DFT results

Compound  Space group  Case  Functional  Remark  Result
hexagonal La5Pb3Cl  P6_3/mcm  -  DFT-PBEsol  without LO-TO splitting  highest phonon wavenumber at q = 0 (without LO–TO splitting) 211 cm⁻¹
orthorhombic InLi3O2  Cmce  -  DFT-PBEsol  -  mass per unit volume 3.587 g/cm^3; nearest-neighbor distance averaged over all atoms 1.977 Å; lattice parameter a 7.498 Å; cell parameter along the b axis 6.450 Å; c 6.420 Å; ⟨d⟩ from the Li site to its 2 NNs 1.938 Å
rhombohedral CoGe  R-3m  +0.5% (11-20) biaxial strain  rev-vdW-DF2  -  DOS within ~0.2 eV of EF 0.843 states/eV per atom; mean Fermi speed 3.432 10⁵ m/s; spin polarization near the Fermi level -18.40 %; maximum spin magnetic moment on a single atom 0.240 μ_B
monoclinic ZrS3  P2_1/m  +2% (001) biaxial strain  r2SCAN+D3(BJ)  -  first-shell S bond distance (max.) 2.764 Å; out-of-plane strain ε⊥ for the (001) orientation -1.191 %